Task: estimate the r2SCAN result for interstitial Mn in Cu2O [Pn-3m] (remark: a lower state may be missing).
Answer: unpaired-spin count for q = +2 5 and local magnetic moment on the Mn atom in charge state +2, within its PAW sphere 4.31 Bohr magnetons

Task: estimate the r2SCAN+rVV10 result for an F atom (in F4W; bonded to W; one of 2 alike) of the adsorbed product of the step WF5* → WF4* + F* (earlier: WF6 dissociates at its bond to F) on bare Co(0001) surface (coverage 1.19 per nm²) (remark: the product may have lower forms).
Answer: internuclear distance of the fluorine-tungsten bond 1.85 angstrom and vertical position with respect to the top non-H surface atom prior to adsorption 3.0 angstrom